Calculated properties

[DFT (PBEsol)] CaZn3Ta4N4O8 [P-42m] (remark: doubtful: the cell and its end members may not have kept one structure): formation energy referenced to the I4/mcm phases of CaTaNO2 and ZnTaNO2 = 1.160 meV atom⁻¹